Simulation summary

When monoclinic BiPb3Ru2 in #12 is calculated with DFT-HSE06 (remark: doubtful: the cell and its end members may not have kept one structure), the energy relative to the composition-weighted average of RuBi2 and RuPb2 in their Pnnm forms is 66.32 meV atom⁻¹. When orthorhombic BiPbRu in #43 is calculated with DFT-PBEsol (remark: doubtful: the cell and its end members may not have kept one structure), the energy relative to the composition-weighted average of RuBi2 and RuPb2 in their Pnnm forms is 48.00 meV atom⁻¹.